Calculated properties

[hybrid DFT (HSE06)] BaMgIn₃ [I4̄m2, no. 119], +1% biaxial strain in the (001) plane, other dimensions held: density of states N(E) averaged over approximately E_F ± 0.2 eV = 0.279 states/eV per atom, strain-induced change in total energy = 1.673 meV atom⁻¹, avg. in-plane stress (+ = tension) = 0.837 GPa
[DFT-PBEsol] Ni4AgIn [Cmmm]: density of states N(E) averaged over approximately E_F ± 0.2 eV = 1.273 states/eV per atom, modulus of rigidity (Hill average) = 56.77 GPa, polycrystalline Young's modulus (Hill) = 153.4 GPa, Poisson's ratio (Voigt–Reuss–Hill average) = 0.351, isotropic aggregate V_P = 5.001 km/s, isotropic aggregate V_S = 2.398 km/s
[DFT-PBEsol] platinum, +1% biaxial strain in the (110) plane: density of states N(E) averaged over approximately E_F ± 0.2 eV = 1.779 states/eV per atom, average band velocity magnitude at E_F = 4.325 10⁵ m/s, orientationally averaged unscreened plasma frequency = 8.790 eV, direction-averaged ρλ = 3.486 10⁻¹⁶ Ω m², strain-induced change in total energy = 3.249 meV atom⁻¹, avg. in-plane stress (+ = tension) = 3.547 GPa; vs experiment: unstrained Pt (Fm-3m): plasma energy 5.1 eV
[AM05] PdNiAuIn [Pmmm, no. 47], -3% biaxial strain in the (001) plane, other dimensions held: density of states N(E) averaged over approximately E_F ± 0.2 eV = 0.269 states/eV per atom, strain-induced change in total energy = 35.69 meV atom⁻¹, avg. in-plane stress (+ = tension) = -13.71 GPa
[DFT (LDA)] nickel monogermanide [P4/nmm, no. 129], -1.5% biaxial strain in the (110) plane: density of states N(E) averaged over approximately E_F ± 0.2 eV = 0.329 states/eV per atom, average band velocity magnitude at E_F = 5.616 10⁵ m/s
[revTPSS] Ru₂NiAl₃ [P3̄m1, no. 164], at 5 GPa: density of states N(E) averaged over approximately E_F ± 0.2 eV = 0.224 states/eV per atom
[PBEsol+SOC] BaLaCa₂Pt [P4/mmm, no. 123], on the lattice of BaSrCa2Pt: density of states N(E) averaged over approximately E_F ± 0.2 eV = 0.857 states/eV per atom
[N12] CuSc₂InN [P4/mmm, no. 123]: density of states N(E) averaged over approximately E_F ± 0.2 eV = 0.475 states/eV per atom
[DFT (r2SCAN)] Sc₆Ga₂N [Fm3̄m, no. 225], -0.5% biaxial strain in the (001) plane: density of states N(E) averaged over approximately E_F ± 0.2 eV = 0.912 states/eV per atom, strain-induced change in total energy = 0.384 meV atom⁻¹, avg. in-plane stress (+ = tension) = -0.718 GPa
[DFT (LDA)] CuAsS [Pmn2₁, no. 31], on the lattice of NiAsS: density of states N(E) averaged over approximately E_F ± 0.2 eV = 0.370 states/eV per atom
[hybrid DFT (HSE06)] Ti3Fe2Zn [P4/mmm], at 7.5 GPa: density of states N(E) averaged over approximately E_F ± 0.2 eV = 0.158 states/eV per atom
[vdW-DF-cx] Sn₂Pb₃Si₃ [Cmm2, no. 35], +0.5% biaxial strain in the (001) plane: density of states N(E) averaged over approximately E_F ± 0.2 eV = 0.168 states/eV per atom, strain-induced change in total energy = 0.236 meV atom⁻¹, avg. in-plane stress (+ = tension) = 0.263 GPa
[vdW-DF-cx] Pb₄C₃Ge [I4̄2m, no. 121]: density of states N(E) averaged over approximately E_F ± 0.2 eV = 0.113 states/eV per atom
[DFT (r2SCAN)] Ru2Pt3Ag [P4/mmm], on the lattice of Ru2Ni3Ag: density of states N(E) averaged over approximately E_F ± 0.2 eV = 1.000 states/eV per atom
[r2SCAN+D4] In₅N₄P [R3m, no. 160], -2.25% uniaxial strain along [0001], other dimensions held: density of states N(E) averaged over approximately E_F ± 0.2 eV = 0.065 states/eV per atom, strain-induced change in total energy = 6.172 meV atom⁻¹, σ_uniaxial (tensile > 0) = -5.107 GPa
[DFT (LDA)] WNbS₂Se₂ [P6̄m2, no. 187], on the lattice of WVS2Se2: density of states N(E) averaged over approximately E_F ± 0.2 eV = 0.605 states/eV per atom